DFT results

Task: estimate the r²SCAN result for Fe1 Mn1 Pt2 [P4/mmm, #123].
Answer: ΔEf -0.5 eV per atom

Task: estimate the r²SCAN result for C1 Ti2 Zr1 [P-3m1, #164].
Answer: density 5.26 g/cc, E_coh per atom 6.18 eV per atom and Fermi-level density of states 0.695 per eV per atom

Task: estimate the r²SCAN result for Ge1 Ir5 Mo4 [P21/c, #14].
Answer: ΔEf -0.3 eV per atom

Q: What does r²SCAN+U give for Cu2 Ni1 O5 Zn1 [P1, #1]?
A: The density is 5.61 g/cc and the formation energy with respect to competing phases is 95 meV per atom.

Task: estimate the r²SCAN result for the (001) surface of AgHg2Si2F13 [P-1].
Answer: ionization potential (IP) 7.9 eV

Task: estimate the r²SCAN result for the (20-21) surface of Ni6Si2B [P-62m] (no spin).
Answer: surface energy γ 2.2 J m⁻²

Q: What does r²SCAN+rVV10 give for Co1 Ni2 P2 S2 Zn2 [Pmm2, #25]?
A: The volume is 16 Å³ per atom.

Q: What does r²SCAN give for Co3 Ni4 [I4/mmm, #139]?
A: The magnetic moment is 1.2 μB per atom.